With rev-vdW-DF2, we obtain for an ordered monolayer of the phosphonic acid C12H11O3P (R-PO(OH)2 → RPO3H* + ½ H2, R = biphenyl-4-yl) on bare Cu(100) (5.26 molecules per nm², 2 per cell) (remark: this kind of calculation missed its lab check; such tilts were far too large; a proton has passed between the heads, so the equation gives their average form) a mean tilt of the tails from the surface normal of 2.5 degrees.